Q: What does PBEsol give for NbPd₇ (Fm3̄m, No. 225) (pressurized to 3 GPa)?
A: The V/N is 14.6 Å^3/atom.

Q: What does GAM give for Ru₄Co₅ (I4/mmm, No. 139)?
A: The V/N is 12.5 Å^3/atom.

Task: estimate the SOGGA11 result for ZrTi₂Nb₆ (C2/m, No. 12) (remark: doubtful: it relaxed to a cell whose proportions differ from the given one's by over 8%).
Answer: V/N 18.4 Å^3/atom

Task: estimate the r2SCAN result for MgScAu (P6̄2m, No. 189).
Answer: V/N 20.1 Å^3/atom